Computed values

Calculations on the (110) surface of Ti2WRu (space group P4/mmm) (10.9 Å film) with optB88-vdW (remark: doubtful: it includes the strain energy of another functional's geometry) yield a surface energy of 2.8 J/m². Calculations on B2 CdLu (110) (12.8-Å-thick slab) with rev-vdW-DF2 (remark: doubtful: it includes the strain energy of another functional's geometry) yield a surface energy of 1.2 J/m².